First-principles data

Calculations on ZrTi2Sn [P42/mmc] (no spin) with r²SCAN yield a volume of 19.4 Å³/atom.
Calculations on LiMn₂NPd [P4/mmm] with r²SCAN yield a volume of 12.0 Å³/atom.
With r²SCAN+rVV10, we obtain for Pd₂Se₃Tl [P3̄m1] a volume of 22.5 Å³/atom.
Calculations on KNbW2Se6 [P-62m] with r²SCAN+rVV10 yield a volume of 25.0 Å³/atom.
Calculations on FeMnO₃ [C2] with r²SCAN+U yield a volume of 10.2 Å³/atom.
With r²SCAN+rVV10, we obtain for KLaThTe4 [I212121] a volume of 32.6 Å³/atom.
With r²SCAN, we obtain for Mg₁₅PmSn₈ [F4̄3m] a volume of 26.5 Å³/atom.
With r²SCAN, we obtain for Au₃LaO₆ [P3̄m1] a volume of 15.3 Å³/atom.